With DD-RSH-CAM, we obtain for a Ge-for-Ca substitution (GeCa) in CaF2 (No. 225) a shortest Ge–F separation, defect charge -4 of 2.40 Å and a germanium displacement from the lattice site in the -4 charge state of 1.11 Å.